DFT results

According to PBE+D3(BJ), a two-dimensional crystal of LuScO2Br2 in #99 (1 layer) (remark: doubtful) has a valence band maximum below the vacuum level of 7.28 eV.